DFT results

r²SCAN+rVV10 run on GeO₂ in the amorphous state, reaction Ge-O + HF → Ge-F + H-O of one molecule with one Ge-O bond, at one 1.76 Å bond picked as typical, with the attacked Ge bonded to O at 1.74, O at 1.76, O at 1.76 and O at 1.77 Å, and the leaving O to 2 Ge at an angle of 126° to the bond (remark: a learned potential made the glass; the attacked bond doesn't fully break) finished: ΔE_ZPE at the TS (vs. free gas + empty glass) = 0.00 eV, zero-point contribution to the energy of reaction (referenced to the isolated molecule and pristine glass) = 0.11 eV